Simulation summary

r2SCAN+rVV10 gives an MFM capacitor at 0 V (ferroelectric: tetragonal P4mm BaTiO₃ (001), both electrodes: Pd (001)) (17 cation planes thick, ending in TiO2, fcc Pd strained to fit the film, abrupt single-domain model, at the interface that the polarization points away from) (remark: not checked against measurements) an interfacial separation (outermost film cations to first electrode plane) of 2.20 Å, a vertical buckling in the electrode's terminating layer at the interface of 0.00 Å, a total Bader charge in the interface-side half of the electrode slab of 0.68 e/nm², an average net charge on the film's outermost oxygen atoms from Bader analysis of -1.18 e and a Δz_max of the film's O beyond its outermost cations of 0.07 Å.
r2SCAN+rVV10 predicts that a capacitor at V = 0 (film: wurtzite Al₀.₆₇Sc₀.₃₃N (0001), both electrodes: TiN (111) with Ti termination) (8 cation planes thick, ordered alloy with zigzag chains of the rarer cation, rock-salt TiN strained to fit the film, single domain, with 1/3 N added for each outermost cation at its top interface, polarized away from the top interface, at the interface that the polarization points toward) (remark: not checked against measurements; the electrode is strained by up to 5.6%; an interface reacted) has an interfacial separation (outermost film cations to first electrode plane) of 2.62 Å, a vertical buckling in the electrode's terminating layer at the interface of 0.20 Å, a total Bader charge in the interface-side half of the electrode slab of -0.13 e/nm², an average net charge on the film's outermost nitrogen atoms from Bader analysis of -2.23 e and a Δz_max of the film's N beyond its outermost cations of -0.55 Å.
r2SCAN+rVV10 predicts that an MFM capacitor at 0 V (ferroelectric: tetragonal P4mm PbTiO₃ (001), both electrodes: Pt (001)) (17 cation planes thick, ending in PbO, fcc Pt strained to fit the film, abrupt single-domain model, with Sr in place of all the outermost cations at its top interface, polarized away from the top interface, at the interface that the polarization points toward) (remark: not checked against measurements) has an interfacial separation (outermost film cations to first electrode plane) of 2.63 Å, a vertical buckling in the electrode's terminating layer at the interface of 0.07 Å, a total Bader charge in the interface-side half of the electrode slab of -2.02 e/nm², an average net charge on the film's outermost oxygen atoms from Bader analysis of -1.16 e and a Δz_max of the film's O beyond its outermost cations of -0.43 Å.
r2SCAN+rVV10 predicts that a wurtzite AlN(0001) capacitor with shorted MoSi₂(110) electrodes (8 cation planes thick, tetragonal MoSi2 strained to fit the film, abrupt single-domain model, at the interface that the polarization points away from) (remark: not checked against measurements; an electrode reconstructed) has an interfacial separation (outermost film cations to first electrode plane) of 2.74 Å, a vertical buckling in the electrode's terminating layer at the interface of 1.41 Å, a total Bader charge in the interface-side half of the electrode slab of 5.36 e/nm², an average net charge on the film's outermost nitrogen atoms from Bader analysis of -2.29 e and a Δz_max of the film's N beyond its outermost cations of 0.70 Å.
r2SCAN+rVV10 predicts that an orthorhombic (Pca2_1) Hf₀.₅Zr₀.₅O₂(001) ferroelectric capacitor with Mo(110) electrodes at zero bias (8 cation planes thick, ordered alloy, bcc Mo strained to fit the film, abrupt single-domain model, polarization counted from cubic fluorite, with 1/2 H added for each outermost cation at its top interface, polarized toward the top interface, at the interface that the polarization points away from) (remark: not checked against measurements) has an interfacial separation (outermost film cations to first electrode plane) of 2.79 Å, a vertical buckling in the electrode's terminating layer at the interface of 0.27 Å, a total Bader charge in the interface-side half of the electrode slab of 3.13 e/nm², an average net charge on the film's outermost oxygen atoms from Bader analysis of -1.24 e and a Δz_max of the film's O beyond its outermost cations of 1.48 Å.
r2SCAN+rVV10 predicts that (0001)-oriented wurtzite-type AlN between Zr-terminated ZrB₂(0001) electrodes at zero bias (8 cation planes thick, AlB2-type ZrB2 strained to fit the film, abrupt single-domain model, at the interface that the polarization points away from) (remark: not checked against measurements) has an interfacial separation (outermost film cations to first electrode plane) of 2.46 Å, a vertical buckling in the electrode's terminating layer at the interface of 0.00 Å, a total Bader charge in the interface-side half of the electrode slab of 6.73 e/nm², an average net charge on the film's outermost nitrogen atoms from Bader analysis of -2.35 e and a Δz_max of the film's N beyond its outermost cations of 0.65 Å.
r2SCAN+rVV10 predicts that a shorted capacitor of polar (Pca21) HfO2 (111) between Rh(111) electrodes (6 cation planes thick, fcc Rh strained to fit the film, abrupt single-domain model, polarization counted from cubic fluorite, at the interface that the polarization points toward) (remark: not checked against measurements) has an interfacial separation (outermost film cations to first electrode plane) of 2.73 Å, a vertical buckling in the electrode's terminating layer at the interface of 0.19 Å, a total Bader charge in the interface-side half of the electrode slab of -1.18 e/nm², an average net charge on the film's outermost oxygen atoms from Bader analysis of -1.25 e and a Δz_max of the film's O beyond its outermost cations of 0.77 Å.
r2SCAN+rVV10 predicts that a capacitor at V = 0 (film: wurtzite Al₀.₇₅Sc₀.₂₅N (0001), both electrodes: TaN (111) with N termination) (interface with P oriented away from the electrode, 8 cation planes in the film, ordered zigzag chains of minority cations, film's in-plane lattice imposed on NaCl-type TaN, abrupt monodomain model) (remark: not checked against measurements; an electrode reconstructed) has an interfacial separation (outermost film cations to first electrode plane) of 2.85 Å, a vertical buckling in the electrode's terminating layer at the interface of 0.14 Å, a total Bader charge in the interface-side half of the electrode slab of 2.67 e/nm², an average net charge on the film's outermost nitrogen atoms from Bader analysis of -2.09 e and a Δz_max of the film's N beyond its outermost cations of 0.66 Å.
r2SCAN+rVV10 gives a shorted capacitor of polar (Pca21) Hf0.5Zr0.5O2 (001) between W(110) electrodes (8 cation planes thick, ordered alloy, bcc W strained to fit the film, abrupt single-domain model, polarization counted from cubic fluorite, with 1/2 O removed and 1/2 N added for each outermost cation at its top interface, polarized away from the top interface, at the interface that the polarization points toward) (remark: not checked against measurements) an interfacial separation (outermost film cations to first electrode plane) of 2.55 Å, a vertical buckling in the electrode's terminating layer at the interface of 0.33 Å, a total Bader charge in the interface-side half of the electrode slab of -0.08 e/nm², an average net charge on the film's outermost oxygen atoms from Bader analysis of -1.26 e and a Δz_max of the film's O beyond its outermost cations of 0.89 Å.
r2SCAN+rVV10 predicts that the Nb(110)/wz-Al₀.₆₇Sc₀.₃₃N(0001)/Nb(110) heterostructure under short-circuit conditions (8 cation planes thick, ordered alloy with zigzag chains of the rarer cation, bcc Nb strained to fit the film, abrupt single-domain model, at the interface that the polarization points toward) (remark: not checked against measurements; the electrode is strained by up to 5.1%) has an interfacial separation (outermost film cations to first electrode plane) of 2.41 Å, a vertical buckling in the electrode's terminating layer at the interface of 0.49 Å, a total Bader charge in the interface-side half of the electrode slab of -0.35 e/nm², an average net charge on the film's outermost nitrogen atoms from Bader analysis of -2.23 e and a Δz_max of the film's N beyond its outermost cations of -0.39 Å.
r2SCAN+rVV10 gives a shorted capacitor of wurtzite Al0.67Sc0.33N (0001) between N-ended NbN(111) electrodes (8 cation planes thick, ordered alloy with zigzag chains of the rarer cation, rock-salt NbN strained to fit the film, abrupt single-domain model, at the interface that the polarization points toward) (remark: not checked against measurements; the electrode is strained by up to 5.0%; an electrode reconstructed) an interfacial separation (outermost film cations to first electrode plane) of 1.98 Å, a vertical buckling in the electrode's terminating layer at the interface of 0.08 Å, a total Bader charge in the interface-side half of the electrode slab of -3.92 e/nm², an average net charge on the film's outermost nitrogen atoms from Bader analysis of -2.21 e and a Δz_max of the film's N beyond its outermost cations of -0.48 Å.
r2SCAN+rVV10 predicts that a shorted capacitor of polar (Pca21) Hf0.5Zr0.5O2 (001) between Ti-ended TiN(111) electrodes (8 cation planes thick, ordered alloy, rock-salt TiN strained to fit the film, abrupt single-domain model, polarization counted from cubic fluorite, with 1 O removed for each outermost cation at its top interface, polarized away from the top interface, at the interface that the polarization points toward) (remark: not checked against measurements; the film became distorted at an interface; the film reconstructed here) has an interfacial separation (outermost film cations to first electrode plane) of 2.64 Å, a vertical buckling in the electrode's terminating layer at the interface of 0.19 Å, a total Bader charge in the interface-side half of the electrode slab of 5.87 e/nm², an average net charge on the film's outermost oxygen atoms from Bader analysis of -1.41 e and a Δz_max of the film's O beyond its outermost cations of 1.54 Å.
r2SCAN+rVV10 predicts that the Rh(111)/Pca2_1-Hf₀.₅Zr₀.₅O₂(111)/Rh(111) junction in short circuit (6 cation planes thick, ordered alloy, fcc Rh strained to fit the film, abrupt single-domain model, polarization counted from cubic fluorite, at the interface that the polarization points away from) (remark: not checked against measurements) has an interfacial separation (outermost film cations to first electrode plane) of 2.88 Å, a vertical buckling in the electrode's terminating layer at the interface of 0.13 Å, a total Bader charge in the interface-side half of the electrode slab of 0.94 e/nm², an average net charge on the film's outermost oxygen atoms from Bader analysis of -1.22 e and a Δz_max of the film's O beyond its outermost cations of 0.99 Å.
r2SCAN+rVV10 predicts that a short-circuited Ti(0001)/wurtzite Ga₀.₆₇Sc₀.₃₃N(0001)/Ti(0001) capacitor (8 cation planes thick, ordered alloy with zigzag chains of the rarer cation, hcp Ti strained to fit the film, single domain, at the interface that the polarization points away from) (remark: not checked against measurements; an electrode reconstructed; an interface reacted) has an interfacial separation (outermost film cations to first electrode plane) of 2.46 Å, a vertical buckling in the electrode's terminating layer at the interface of 1.19 Å, a total Bader charge in the interface-side half of the electrode slab of 20.18 e/nm², an average net charge on the film's outermost nitrogen atoms from Bader analysis of -1.86 e and a Δz_max of the film's N beyond its outermost cations of 3.83 Å.
r2SCAN+rVV10 gives a short-circuited metal-ferroelectric-metal capacitor of P4mm BaTiO₃(001) with SrO-terminated SrRuO₃(001) as the metal (9 cation planes thick, ending in TiO2, cubic perovskite SrRuO3 strained to fit the film, abrupt single-domain model, polarity named as it started, at the interface that the polarization points toward) (remark: not checked against measurements; the film lost most of its polarization as it relaxed) an interfacial separation (outermost film cations to first electrode plane) of 1.90 Å, a vertical buckling in the electrode's terminating layer at the interface of 0.01 Å, a total Bader charge in the interface-side half of the electrode slab of 1.23 e/nm², an average net charge on the film's outermost oxygen atoms from Bader analysis of -1.31 e and a Δz_max of the film's O beyond its outermost cations of 0.02 Å.
r2SCAN+rVV10 predicts that an orthorhombic (Pca2_1) ZrO₂(001) ferroelectric capacitor with Ti-terminated TiN(111) electrodes at zero bias (8 cation planes thick, rock-salt TiN strained to fit the film, abrupt single-domain model, polarization counted from cubic fluorite, at the interface that the polarization points toward) (remark: not checked against measurements; the film reconstructed here) has an interfacial separation (outermost film cations to first electrode plane) of 2.60 Å, a vertical buckling in the electrode's terminating layer at the interface of 0.28 Å, a total Bader charge in the interface-side half of the electrode slab of 5.74 e/nm², an average net charge on the film's outermost oxygen atoms from Bader analysis of -1.42 e and a Δz_max of the film's O beyond its outermost cations of 1.52 Å.
r2SCAN+rVV10 predicts that an orthorhombic (Pca2_1) Hf₀.₅Zr₀.₅O₂(111) ferroelectric capacitor with Ru(0001) electrodes at zero bias (6 cation planes thick, ordered alloy, hcp Ru strained to fit the film, abrupt single-domain model, polarization counted from cubic fluorite, with 1/2 F added for each outermost cation at its top interface, polarized away from the top interface, at the interface that the polarization points toward) (remark: not checked against measurements) has an interfacial separation (outermost film cations to first electrode plane) of 2.80 Å, a vertical buckling in the electrode's terminating layer at the interface of 0.16 Å, a total Bader charge in the interface-side half of the electrode slab of -0.78 e/nm², an average net charge on the film's outermost oxygen atoms from Bader analysis of -1.27 e and a Δz_max of the film's O beyond its outermost cations of 0.79 Å.
r2SCAN+rVV10 predicts that an orthorhombic (Pca2_1) Hf₀.₅Zr₀.₅O₂(001) ferroelectric capacitor with W-terminated WN(0001) electrodes at zero bias (8 cation planes thick, ordered alloy, NiAs-type WN strained to fit the film, abrupt single-domain model, polarization counted from cubic fluorite, at the interface that the polarization points away from) (remark: not checked against measurements; the electrode is strained by up to 7.2%) has an interfacial separation (outermost film cations to first electrode plane) of 2.90 Å, a vertical buckling in the electrode's terminating layer at the interface of 0.16 Å, a total Bader charge in the interface-side half of the electrode slab of 2.53 e/nm², an average net charge on the film's outermost oxygen atoms from Bader analysis of -1.24 e and a Δz_max of the film's O beyond its outermost cations of 1.22 Å.
r2SCAN+rVV10 gives a capacitor at V = 0 (film: wurtzite AlN (0001), both electrodes: IrO₂ (100) with O termination) (8 cation planes thick, rutile IrO2 strained to fit the film, single domain, at the interface that the polarization points away from) (remark: not checked against measurements; an electrode reconstructed; an interface reacted) an interfacial separation (outermost film cations to first electrode plane) of 1.09 Å, a vertical buckling in the electrode's terminating layer at the interface of 2.14 Å, a total Bader charge in the interface-side half of the electrode slab of -5.38 e/nm², an average net charge on the film's outermost nitrogen atoms from Bader analysis of -1.44 e and a Δz_max of the film's N beyond its outermost cations of 2.18 Å.
r2SCAN+rVV10 gives an MFM capacitor at 0 V (ferroelectric: tetragonal P4mm KNbO₃ (001), both electrodes: Rh (001)) (17 cation planes thick, ending in KO, fcc Rh strained to fit the film, abrupt single-domain model, at the interface that the polarization points toward) (remark: not checked against measurements) an interfacial separation (outermost film cations to first electrode plane) of 2.56 Å, a vertical buckling in the electrode's terminating layer at the interface of 0.31 Å, a total Bader charge in the interface-side half of the electrode slab of 0.65 e/nm², an average net charge on the film's outermost oxygen atoms from Bader analysis of -1.13 e and a Δz_max of the film's O beyond its outermost cations of 0.22 Å.
r2SCAN+rVV10 predicts that the Al(111)/wz-Al₀.₆₇Sc₀.₃₃N(0001)/Al(111) heterostructure under short-circuit conditions (8 cation planes thick, ordered alloy with zigzag chains of the rarer cation, fcc Al strained to fit the film, abrupt single-domain model, with 1/3 O added for each outermost cation at its top interface, polarized toward the top interface, at the interface that the polarization points toward) (remark: not checked against measurements; an electrode reconstructed) has an interfacial separation (outermost film cations to first electrode plane) of 2.79 Å, a vertical buckling in the electrode's terminating layer at the interface of 0.03 Å, a total Bader charge in the interface-side half of the electrode slab of 2.97 e/nm², an average net charge on the film's outermost nitrogen atoms from Bader analysis of -2.23 e, an average net charge on the film's outermost oxygen atoms from Bader analysis of -1.84 e and a Δz_max of the film's N beyond its outermost cations of -0.49 Å.
r2SCAN+rVV10 gives a capacitor at V = 0 (film: wurtzite Al₀.₆₇Sc₀.₃₃N (0001), both electrodes: TaC (111) with Ta termination) (interface with P oriented away from the electrode, 8 cation planes in the film, ordered zigzag chains of minority cations, film's in-plane lattice imposed on NaCl-type TaC, abrupt monodomain model) (remark: not checked against measurements) an interfacial separation (outermost film cations to first electrode plane) of 2.57 Å, a vertical buckling in the electrode's terminating layer at the interface of 0.03 Å, a total Bader charge in the interface-side half of the electrode slab of 3.45 e/nm², an average net charge on the film's outermost nitrogen atoms from Bader analysis of -2.12 e and a Δz_max of the film's N beyond its outermost cations of 0.51 Å.
r2SCAN+rVV10 gives a capacitor at V = 0 (film: wurtzite Al₀.₆₇Sc₀.₃₃N (0001), both electrodes: RhAl (001) with Rh termination) (8 cation planes thick, ordered alloy with zigzag chains of the rarer cation, CsCl-type RhAl strained to fit the film, abrupt single-domain model, at the interface that the polarization points toward) (remark: not checked against measurements; the electrode is strained by up to 5.3%) an interfacial separation (outermost film cations to first electrode plane) of 2.03 Å, a vertical buckling in the electrode's terminating layer at the interface of 0.15 Å, a total Bader charge in the interface-side half of the electrode slab of -4.78 e/nm², an average net charge on the film's outermost nitrogen atoms from Bader analysis of -2.14 e and a Δz_max of the film's N beyond its outermost cations of -0.36 Å.
r2SCAN+rVV10 predicts that an MFM capacitor at 0 V (ferroelectric: tetragonal P4mm PbZr₀.₅Ti₀.₅O₃ (001), both electrodes: Pt (001)) (17 cation planes thick, ending in (Zr,Ti)O2, ordered alloy, fcc Pt strained to fit the film, abrupt single-domain model, at the interface that the polarization points toward) (remark: not checked against measurements) has an interfacial separation (outermost film cations to first electrode plane) of 2.17 Å, a vertical buckling in the electrode's terminating layer at the interface of 0.00 Å, a total Bader charge in the interface-side half of the electrode slab of -2.54 e/nm², an average net charge on the film's outermost oxygen atoms from Bader analysis of -1.22 e and a Δz_max of the film's O beyond its outermost cations of -0.44 Å.